HCOO on Mo(110) precovered with 1.7 ethylbenzene molecules per nm², 1.75 nm² cell, PhEt: ethylbenzene / rev-vdW-DF2 (remark: the search may have missed a lower arrangement of the layer) / shortest bond from adsorbate O to surface Mo: 2.15 Å / shortest bond from adsorbate C to surface Mo: 2.28 Å / O-C bond length within the adsorbate: 1.38 Å / C-H bond length within the adsorbate: 1.10 Å